At the HSE06 on r2SCAN geometries level, an H atom (neighbours Ga at 1.71 Å (which has 5 O), Ga at 1.82 Å (4 O); nearest O at 2.40 and 2.58 Å) at an O vacancy holding two H (charge 0; as two H on metals; the missing O was bonded to 3 Ga; nearest metals Ga at 1.7 Å, Ga at 1.9 Å, Ga at 2.1 Å, Zn at 2.9 Å and Ga at 3.0 Å) in amorphous GaZnO_x (Ga/Zn = 5/1) (remark: such values missed their lab check, which had only other elements; a learned potential made the glass; the sign means little, as η is near 1) shows a ²H quadrupole coupling C_Q (eQV_zz/h) of -0.038 MHz and an EFG asymmetry parameter η of 0.92. According to r2SCAN, an H atom (neighbours In at 1.76 Å (which has 4 O), Zn at 1.99 Å (4 O); nearest O at 2.48 and 2.52 Å; H at 2.17 Å) at an O vacancy holding two H (charge 0; as two H on metals; the missing O was bonded to 3 In and 1 Zn; nearest metals In at 2.0 Å, Zn at 2.3 Å, In at 2.5 Å, In at 2.5 Å and Zn at 2.6 Å) in a-In–Ga–Zn–O with cation ratio In:Ga:Zn = 2:1:3 (remark: such values missed their lab check, which had only other elements; a learned potential made the glass) has a ²H quadrupole coupling C_Q (eQV_zz/h) of 0.062 MHz and an EFG asymmetry parameter η of 0.07. At the r2SCAN level, an H atom (of a hydroxyl; nearest O at 1.018 and 1.55 Å; its O has In at 2.10 Å (which has 5 O), In at 2.23 Å (5 O), In at 2.36 Å (6 O)) at an O vacancy holding two H (charge +2; as one H on metal and a hydroxyl; the missing O was bonded to 2 In and 1 Zn; nearest metals Zn at 1.9 Å, In at 2.3 Å, In at 2.5 Å, Zn at 2.7 Å and In at 3.4 Å) in amorphous InZnO_x (In/Zn = 5/1) (remark: such values missed their lab check, which had only other elements; a learned potential made the glass) shows a ²H quadrupole coupling C_Q (eQV_zz/h) of 0.153 MHz and an EFG asymmetry parameter η of 0.08. At the LAK on r2SCAN geometries level, an H atom (neighbours Ga at 1.57 Å (which has 3 O), In at 2.37 Å (6 O); nearest O at 2.61 and 2.71 Å) at interstitial H (charge -1; as H on metal; nearest metals Ga at 1.6 Å, In at 2.4 Å, In at 3.1 Å, In at 3.3 Å and Ga at 3.6 Å) in amorphous InGaO_x (In/Ga = 3/1) (remark: such values missed their lab check, which had only other elements; a learned potential made the glass; usually not the lowest form at this charge; includes a lasting rearrangement of the glass) shows a ²H quadrupole coupling C_Q (eQV_zz/h) of 0.075 MHz and an EFG asymmetry parameter η of 0.12.